Computed values

zinc-blende CdTe (F-43m), +1.5% biaxial strain in the (001) plane, other dimensions held by B3PW91 -> calculated band-gap energy 1.71 eV [experimental value: unstrained CdTe (F-43m): band gap 1.56 eV (bulk)]
half-Heusler TiCoSb (F-43m), (001) biaxial strain, ε = +1.2% by GW (G₀W₀@PBE) -> calculated band-gap energy 1.38 eV